First-principles data

* Li6Sr3Nb2O11 (Pmma): r2SCAN modulus of rigidity 57.8 GPa, Young's modulus 146 GPa, negative ratio of transverse to axial strain 0.26, D_calc 4.33 g/cm^3, K 101 GPa, universal elastic anisotropy (A_U) 0.10
* Cu2 Zn9 Zr1 (I41/amd, tetragonal): r2SCAN zirconium 4d occupation number per atom 3.7, occupied Zr 4d band center relative to the Fermi level -1.80 eV, copper 3d occupation number per atom 9.8, occupied Cu 3d band center relative to the Fermi level -3.55 eV, zinc 3d occupation number per atom 10, occupied Zn 3d band center relative to the Fermi level -7.81 eV
* Pt1 Ta1 (P4/mmm, tetragonal): r2SCAN N(E_F) including spin-orbit coupling 0.49 per eV per atom, E_coh (SOC) 7.02 eV/atom
* C6N3S2F8 (P-1): r²SCAN+rVV10 hole effective mass along b 2.3 m_e, hole effective mass at 2 degrees from the crystallographic a direction 5.5 m_e
* NaUTiO5 (C2/c): r²SCAN+U total magnetic moment per atom 0.0 μB/atom
* U3ScSb5 (P63/mcm): r²SCAN+rVV10 total magnetic moment per atom 0.8 μB/atom
* La2PdCu3Sb4 (P-4m2): r2SCAN mean Bader atomic volume of lanthanum 23.4 Å3, mean Bader atomic volume of palladium 20.8 Å3, mean Bader atomic volume of copper 15.6 Å3, mean Bader atomic volume of antimony 26.8 Å3
* CeHf2MoO8 (Cmmm): r²SCAN+U shortest Mo–O bond length 2.04 Å, shortest Hf–O bond length 2.07 Å, shortest Ce–O bond length 2.21 Å
* C8H14O5 (P21): r²SCAN+rVV10 E_form -0.4 eV/atom
* Ga1 Se2 Ta4 Te6 (Imm2, orthorhombic): r²SCAN+rVV10 VB effective density of states at 300 K 1.2e+20 cm⁻³, energy offset ΔE to the next same-spin valence band 0.36 eV, energy distance to the opposite-spin VBM 0.29 eV
* Li3Ca2TaS6 (C2/m): r2SCAN average volume per atom 20 A^3/atom
* LaCr2Al20 (Fd-3m): r²SCAN with spin–orbit coupling Cr orbital moment for magnetization along the a axis -0.007 Bohr magnetons